MgZnBi (C2/m), sheet, 2 layers by LDA => work function 4.20 eV
tetragonal Ta4NbW (101) surface (P4/mmm, #123), film thickness 9.3 Å by HSE06 => work function 3.85 eV
tetragonal Y8Al (110) surface (I4/mmm, #139), film thickness 14.8 Å by PBEsol => work function 3.06 eV
rhombohedral Ir2CoAl4 (0001) surface (R-3m, #166), film thickness 19.9 Å by r2SCAN => work function 4.53 eV
orthorhombic Hf5Ga (010) surface (Cmmm, #65), film thickness 6.5 Å by r2SCAN => work function 4.02 eV
Zr3Se4Te2, Vac_Se^{×} center (site 1 of 2) in a sheet, supercell of 27 atoms by r2SCAN => work function 4.81 eV
tetragonal VAgAl2 (110) surface (P4/mmm, #123), film thickness 7.8 Å by HSE06 => work function 4.41 eV
CuIn2AsS2 (I-4m2), (100) surface, 10.2 Å film by PBEsol => work function 4.49 eV
tetragonal InBi3Te4 (100) surface (I4/mmm, #139), film thickness 12.8 Å by r2SCAN => work function 4.13 eV
rhombohedral Mg2Au4CuSn (10-10) surface (R-3m, #166), film thickness 5.3 Å by HSE06 => work function 4.56 eV
MnFe2Ge (Fm-3m), (110) surface, 6.0 Å film by HSE06 (remark: doubtful) => work function 4.46 eV
tetragonal LuPb2 (100) surface (I4/mmm, #139), film thickness 9.6 Å by HSE06 => work function 3.35 eV
Ti6WIr5 (Cmmm), (010) surface, 6.4 Å film by r2SCAN => work function 4.51 eV
Ti5Sn, thin (100)-oriented layer, approximately 8 Å thick, with Nb on the outermost Ti sites by r2SCAN => work function 4.52 eV
monoclinic CaSc2Zn9 (100) surface (C2/m, #12), film thickness 8.5 Å by BLYP => work function 2.98 eV
Au6Ag5In, thin (001)-oriented layer, t_film ≈ 12 Å, surface ∥ parent {110}_tet by r2SCAN => work function 4.57 eV
MnAl2Ge, (001) film, about 8 Å thick (on the ordered crystal's own axes), with Ga for the outermost Al by PBEsol+SOC => work function 4.36 eV
trigonal IrCo (10-11) surface (P-3m1, #164), film thickness 8.8 Å by PBEsol => work function 4.85 eV
monoclinic Sc2VC2 (110) surface (C2/c, #15), film thickness 9.1 Å by PBEsol => work function 2.55 eV
orthorhombic Pt4In (001) surface (Imma, #74), film thickness 13.9 Å by rev-vdW-DF2 => work function 4.96 eV
RhSb2 (P21/c), (001) surface, 9.0 Å film by vdW-DF3-opt2 => work function 4.77 eV
tetragonal YMnVSi2 (100) surface (I-4m2, #119), film thickness 3.8 Å by PBEsol (remark: doubtful) => work function 3.94 eV
TaNb2Ge2 (P4/mbm), (100) surface, 10.2 Å film by HSEsol => work function 4.36 eV
tetragonal SrRuP (100) surface (P4/nmm, #129), film thickness 6.0 Å by HSE06 => work function 3.31 eV